Compound	Space group	Case	Theory	Remark	Formation energy with Fermi level in mid gap [eV]
orthorhombic MgSnAsP	I2₁2₁2₁	O_As defect, in the growth environment that most promotes this defect	r2SCAN+rVV10 with HSE06 band edges	-	2.80
orthorhombic Ti₃Sn₇O₂₀	Cmmm	V_O defect, 8o, (x, y, z) = (0.2, 0, 0.3), allowed chemical potentials that most favor this defect	r2SCAN with HSE06 band edges	further charges may be stable	0.54